Simulation summary

Hg3Mg2STe4 in Cm, #8, neutral magnesium monovacancy (VMg) (next to 4 Te), vs. pure elements, 30 atoms/cell
functional: MACE-MPA-0 (machine-learned potential)
formation energy: 2.25 eV

ordered Mg0.5Zn0.5O in R-3m, #166, (11-20) slab, 4.5 Å thick
functional: DFT-PBEsol
surface energy: 2.08 J/m2

intermetallic CoAl4 in R-3m, #166, (10-11) slab, 9.8 Å thick
functional: DFT-PBE
magnetization M: 0.09 Bohr magnetons per atom

TiPtSi2 (titanium platinum silicide) in Pmc21, #26, (010) slab, 6.6 Å thick
functional: DFT-PBE
work function φ: 4.81 eV

BeMgO2 (beryllium magnesium oxide) in P3m1, #156, (11-20) slab, 7.6 Å thick
functional: HSE06@PBE
IP: 6.69 eV

LiPdGa2 in Fm-3m, neutral Pd vacancy, 32-atom cell
functional: DFT-PBEsol
electronic density of states near the Fermi level (within about 0.4 eV): 0.264 states/eV per atom

AlAsIn2Sb2 in P3m1, #156, (11-20) slab, 6.7 Å thick
functional: DFT-PBE
surface energy: 0.45 J/m2

delta-MoN in P63mc, #186, neutral molybdenum monovacancy (VMo) (site 2 of 2), Mo-rich environment, 32 atoms per supercell
functional: DFT (LDA)
remark: doubtful
formation energy: 1.61 eV

TaNbC2 in P4/mmm, (110) surface, 4.4 Å film
functional: DFT-PBE
remark: doubtful: it includes the strain energy of another functional's geometry
surface energy: 1.61 J/m2

GeSiW in Cm, #8
functional: AM05
electronic density of states near the Fermi level (within about 0.4 eV): 0.184 states/eV per atom

intermetallic W2Mo in C2/m, #12, (110) slab, 9.0 Å thick
functional: DFT-PBE
electronic density of states near the Fermi level (within about 0.2 eV): 0.820 states/eV per atom

TiWO5 (titanium tungsten oxide) in Pmn21, #31, (100) slab, 5.7 Å thick
functional: DFT-PBE
EA: 5.17 eV

LaYAl2O6 (lanthanum yttrium aluminum oxide) in R32, #155, lead substitutional on aluminum (PbAl), on 1 of 8 sublattice sites
functional: DFT-PBE
net μ_spin per cell: 1 Bohr magnetons
maximum local spin moment: 0.272 Bohr magnetons

lautite (CuAsS) in Pnma, (001) surface, 8.2 Å film
functional: DFT-PBEsol
calculated Eg: 0.00 eV

GeS3SeSn in P1, #1, arsenic substitutional on sulfur (AsS) (site 1 of 3), on 1 of 18 sublattice sites
functional: DFT (r2SCAN)
net μ_spin per cell: 1 Bohr magnetons
maximum local spin moment: 0.345 Bohr magnetons

intermetallic MnFe2Ni3 in P2/m, #10
functional: DFT (LDA)
remark: doubtful: it includes the strain energy of another functional's geometry
formation enthalpy: 0.00 eV atom⁻¹